Calculated properties

Crystal, Symmetry, System, Theory, Remark, Result
BaRu₂BP, "I4mm, #107", -, TM, doubtful: it includes the strain energy of another functional's geometry, ΔEf -0.59 eV atom⁻¹
Pt3In2, P63/mmc, "Tl substituting for In (site 2 of 3), 1 in 16", GGA-PBEsol, doubtful, mean density of states in a window of roughly ±0.4 eV centred on EF 0.215 states/eV per atom